First-principles data

| compound | system | functional | remark | isotropic ⁶⁹Ga hyperfine coupling a [MHz] | axial ⁶⁹Ga hyperfine coupling b (A∥ = a + 2b) [MHz] |
|---|---|---|---|---|---|
| wurtzite GaN | calcium–indium defect pair (Ca_Ga–In_Ga), charge +1, spin 1, about Cs symmetry, nucleus: Ga with 4 N at 1.91 to 1.99 Å, 1.99 Å from the atom with the most spin, mean of 2 alike | PBEsol on HSE06 geometries | the isotropic part lacks core polarization | -27.9 | 0.76 |